First-principles data

Q: What does HSE06 give for the (110) surface of EuIn4 in C2/m (8.8 Å film)?
A: The WF is 3.64 eV.

Task: estimate the PBEsol result for the (101) surface of Fe8Sn in I4/mmm (12.9 Å film).
Answer: WF 4.08 eV

Q: What does HSE06 give for the (111) surface of Fe in Fm-3m (9.8 Å film) (remark: doubtful)?
A: The WF is 4.92 eV.
In the lab, Fe (bcc, Im-3m) shows a work function of 4.81 eV (single crystal, (111) face, photoemission).

Task: estimate the r2SCAN result for a (100) film of HfPd2Au6 (about 12 Å thick (on the ordered crystal's own axes)).
Answer: WF 4.62 eV